* hexagonal BaNaP [P$\bar{6}$2m, #189]: PBEsol highest phonon frequency at q = 0 for the cell used in the calculation 207.8 cm-1
* rhombohedral AlGa$_2$InAs$_4$ [R3m, #160], neutral native Ga interstitial, 32-atom cell, from the pure elements: PBE+D3(BJ) (remark: doubtful: it includes the strain energy of another functional's geometry) energy of formation 1.95 eV
* Sn5GeN8 [Pm]: MS2 calculated E$_g$ 0.47 eV
* β-silicon nitride, (0001) facet, 7.3 Å film: PW91 valence band maximum below the vacuum level 5.83 eV